First-principles data

Mg3STe2 (Imm2)
functional: PET-MAD-S 1.6 (machine-learned potential)
energy of formation: -1.25 eV per atom

K2CaSnGeS4 (Cm)
functional: DFT (PBEsol)
energy of formation: -1.10 eV per atom

Ag3BiSe4 (P-43m)
functional: DFT (r2SCAN)
energy of formation: -0.11 eV per atom

RbCdAlBr6 (P312)
functional: r²SCAN-L
energy of formation: -1.41 eV per atom

MgCd2HgO4 (Cmmm)
functional: DFT (PBEsol)
energy of formation: -1.23 eV per atom

MoRu3 (Pmm2)
functional: DFT (r2SCAN)
energy of formation: -0.02 eV per atom

BaIr2O6 (P-31m)
functional: DFT (r2SCAN)
energy of formation: -1.40 eV per atom

TaMnIrNi (Pmmm)
functional: DFT-LDA
remark: doubtful: it includes the strain energy of another functional's geometry
energy of formation: -0.32 eV per atom

Hf2SnS5Te (P1)
functional: r²SCAN+SOC
remark: doubtful: it includes the strain energy of another functional's geometry
energy of formation: -1.21 eV per atom

MgYPt2 (P4/mmm)
functional: PET-MAD-S 1.6 (machine-learned potential)
energy of formation: -1.09 eV per atom

Au3InSb2 (I4/mmm)
functional: hybrid DFT (HSE06)
remark: doubtful: it includes the strain energy of another functional's geometry
energy of formation: -0.06 eV per atom

CuAgIn4 (P4/mmm)
functional: r²SCAN-L
energy of formation: -0.03 eV per atom